Q: What does HSE06 on r²SCAN geometries give for an In atom (neighbours O at 2.01, 2.04, 2.11 and 2.12 Å; nearest metal Ga at 3.05 Å; 2.68 Å from the defect) at an O vacancy (charge +1; the missing O was bonded to 1 In, 2 Ga and 1 Zn; nearest metals Ga at 1.8 Å, Ga at 1.9 Å, In at 2.7 Å, Zn at 2.9 Å and Zn at 3.7 Å) in amorphous InGaZnO4 of low density (5.24 g/cm³) (remark: a learned potential made the glass; this form is never the stable one in HSE06)?
A: The atomic s spin population ρ$_{s}$ in the PAW sphere is -0.002 electrons, the on-site p spin magnetisation within the PAW radius is -0.002 electrons and the d contribution to the atomic spin moment inside the PAW sphere is 0.002 electrons.